DFT results

compound & space group & system & method & remark & result \\
\hline
(101)-oriented alpha-cristobalite SiO$_{2}$ with 4.9 Q3 Si-OH surface sites per nm² & - & band of the rock of CH3 bonded to C (mixed with the twist of CH2 bonded to C and Zn; the higher in wavenumber of 2 such; one mode per cell) at the reacting site after the step O-SiMe3* + ZnEt2 → O-ZnEt* + SiMe3Et (earlier: SiMe3(NMe2) binds at O-H and loses NMe2 as HNMe2), cell area 1.6 nm² & rev-vdW-DF2 & such values missed their lab check in r2SCAN+rVV10; the product may have lower forms & vibrational frequency in the harmonic approximation 1210 cm^-1 \\
ordered In$_{0.5}$Al$_{0.5}$P & P-4m2 & Mo$_{\mathrm{Al}}$ center & r²SCAN with HSE06 band edges & such peaks were too low in GaN & emission peak energy for radiative hole capture in charge state 0 1.15 eV \\
hydroxylated bixbyite In$_{2}$O$_{3}$(111) surface with 3.4 bridging OH groups per nm² & - & O atom (in HO2; bonded to O, and to 2 In of the surface) of the adsorbed product of the step OH* + H2O2 → OOH* + H2O, adsorbed at an areal density of 0.56/nm² & HSE06 ΔSCF on r²SCAN+rVV10 geometries & the product may have lower forms; less sure, as electrons probably drifted into a level that the hole pulls down & O 1s binding energy (referenced to the vacuum level of the adsorbate-free surface, calibrated to one measured line) 536.49 eV; O 1s binding energy shift relative to the substrate peak 2.66 eV \\
vapor-phase conversion of TaH$_{2}$(CH$_{3}$O)$_{3}$ and SiH$_{4}$ into TaH$_{3}$(CH$_{3}$O)$_{2}$ and SiH$_{3}$OCH$_{3}$ by exchange of ligands & - & - & PW6B95-D3(BJ)//ωB97X-D3(BJ) & not checked against measurements & enthalpy of reaction at 298 K 63.0 kJ mol⁻¹ \\
β-gallium sesquioxide & - & Mg$_{\mathrm{Ga}}$-Cl$_{\mathrm{O}}$ associate, charge 0, on the Ga site with 6 O at 1.94 to 2.07 Å and the O site with 3 Ga at 1.84 to 1.94 Å, atom: Ga with 3 O at 1.80 to 1.82 Å and 1 Cl at 2.24 Å, 2.2 Å from the defect & PBEsol ΔSCF on r²SCAN geometries & such values missed their lab check, which had only other elements & Ga 2p core-level shift relative to the same site in the perfect crystal 0.59 eV; Ga 2p BE shift referenced to the mean over Ga sites in the pristine host 0.65 eV \\
Langmuir-Hinshelwood step hfac* + H$_{2}$O* → Hhfac* + OH* on Rh(100) & - & Hhfac: hexafluoroacetylacetone (enol), hfac: hexafluoroacetylacetonate & harmonic transition-state theory on RPBE//rev-vdW-DF2 & - & base-10 logarithm of the per-site reverse rate constant in s⁻¹ at 300 °C and unit coverages 10.2 \\
HF$_{2}$⁻-induced splitting of GeH$_{2}$(SiH$_{3}$)-SiH$_{3}$ (SiGe model cluster) at its Ge–Si bond under aqueous conditions & - & 2 more waters included explicitly, 1 mol dm⁻³ etchant, proceeds directly with no adduct & LC-ωPBE-D3(BJ)/SMD//B3LYP-D4 & this method missed its lab check & G$_{rel}$ of the reactant complex (RC) at 25 °C, with the infinitely separated reactants set to zero 27.0 kJ mol⁻¹; ΔG(separated reactants → TS, 25 °C) for concerted Ge–F formation, Ge–Si cleavage and H transfer 168.5 kJ mol⁻¹; G$_{rel}$ of the product complex (25 °C, reference: infinitely separated reactants) 24.7 kJ mol⁻¹ \\
m-zirconium(IV) oxide & - & Ta$_{\mathrm{Zr}}$-Sr$_{\mathrm{Zr}}$ associate, charge -1, atom: Ta with 7 O at 1.91 to 2.25 Å, part of the defect & HSE06 ΔSCF on r²SCAN geometries & such values missed their lab check, which had only other elements; the frozen core may make Ta's shifts 10 to 20% too large & Ta 4f core-level binding energy shift relative to substitutional Ta on the Zr site in charge state +1 -0.56 eV \\